Computed values

revPBE run on RuN in P-62m, on the lattice of TaN finished: magnetic moment = 0.17 μB per atom
vdW-DF2 run on AlB7N8 in P-6m2 (remark: doubtful: it includes the strain energy of another functional's geometry) finished: formation energy = -1.12 eV per atom